| formula | space group | system | theory | remark | result |
|---|---|---|---|---|---|
| SnGeC₂ | Cm | - | DFT-PBEsol | - | harmonic mean of the directional hole effective masses 0.376 mₑ |
| Ba₂ZrSnO₆ | P4/mmm | -1.5% uniaxial deformation along [001] | DFT-PBEsol | doubtful | harmonic mean of the directional hole effective masses 1.168 mₑ |
| cubic strontium titanate | - | +2% biaxial strain parallel to (001), zero out-of-plane strain | DFT-r2SCAN | doubtful | harmonic mean of the directional hole effective masses 1.229 mₑ |
| Au₃TaS₂Te₂ | Cmm2 | -2.4% biaxial strain parallel to (010), zero out-of-plane strain | SCAN | - | harmonic mean of the directional hole effective masses 0.257 mₑ; total energy per atom referenced to zero strain 10.35 meV per atom; ⟨σ∥⟩ (tension positive) -2.612 GPa |
| Sn₃Ge₃N₈ | Pm | -3% biaxial strain parallel to (001), zero out-of-plane strain | DFT (LDA) | doubtful | harmonic mean of the directional hole effective masses 1.763 mₑ |
| GaScAlInN₄ | Cm | - | DFT-PBE | - | harmonic mean of the directional hole effective masses 0.622 mₑ |
| CsCu₃S₂ | P3̄m1 | -4.5% uniaxial deformation along [11̄00] | r2SCAN+D3(BJ) | - | harmonic mean of the directional hole effective masses 0.691 mₑ |
| Sr2ZrTiO6 | P4/mmm | - | DFT-r2SCAN | doubtful | harmonic mean of the directional hole effective masses 1.362 mₑ |
| Sn₄S₂TeSe | Pm | - | DFT (LDA) | - | harmonic mean of the directional hole effective masses 0.709 mₑ |
| In₂GeSiO₇ | Cm | - | DFT-PBE | doubtful | harmonic mean of the directional hole effective masses 1.669 mₑ |
| WAs₂O₇ | P2₁/c | under biaxial strain of +1.6% in the (010) plane | DFT (LDA) | doubtful | harmonic mean of the directional hole effective masses 2.158 mₑ |
| HfZrO4 | I41/a | +1% uniaxial strain along [001] | optB88-vdW | - | harmonic mean of the directional hole effective masses 1.262 mₑ |
| Cd3HgS2Se2 | Pmm2 | +1.5% biaxial strain in the (100) plane, other dimensions held | PBE+D3(BJ) | doubtful: the gap is so narrow that the bands may be inverted | harmonic mean of the directional hole effective masses 0.114 mₑ |
| InGaS₂ | R3m | under biaxial strain of -1% in the (0001) plane | DFT (LDA) | - | harmonic mean of the directional hole effective masses 0.280 mₑ; total energy per atom referenced to zero strain 1.657 meV per atom; ⟨σ∥⟩ (tension positive) -1.202 GPa |
| PbFe2ZrO6 | R3 | - | DFT-PBE | doubtful | harmonic mean of the directional hole effective masses 1.713 mₑ |
| MgZr₂O₅ | Cmcm | - | PBE+D2 | doubtful | harmonic mean of the directional hole effective masses 1.177 mₑ |
| In₃GaP₄ | R3m | +3% uniaxial deformation along [0001] | DFT (LDA) | - | harmonic mean of the directional hole effective masses 0.101 mₑ |
| LaCuOS (lanthanum copper oxysulfide) | P4/nmm | under biaxial strain of +1% in the (110) plane | PW91 | - | harmonic mean of the directional hole effective masses 0.847 mₑ |
| H₂PbMoO₆ | R3̄ | - | DFT-PBE | doubtful | harmonic mean of the directional hole effective masses 1.936 mₑ |
| SiO₂ (silica) | P6₂22 | under biaxial strain of +1.2% in the (0001) plane | DFT-PBEsol | doubtful | harmonic mean of the directional hole effective masses 2.402 mₑ |
| YScAlN₃ | P3m1 | - | DFT-PBEsol | doubtful: the gap is so narrow that the bands may be inverted | harmonic mean of the directional hole effective masses 0.419 mₑ |
| polar orthorhombic zirconia | - | - | DFT-PBEsol | - | harmonic mean of the directional hole effective masses 1.944 mₑ |
| Si₂GeN₄ | P2₁/m | [100]–[010] shear strain: +2.4% | WC | - | harmonic mean of the directional hole effective masses 1.071 mₑ |
| SrO (strontium oxide) | P4/nmm | - | optB88-vdW | - | harmonic mean of the directional hole effective masses 1.512 mₑ |